YCoGa2 [Cmcm] was studied in DFT (r2SCAN), where its volume equals 17.2 Å³/atom.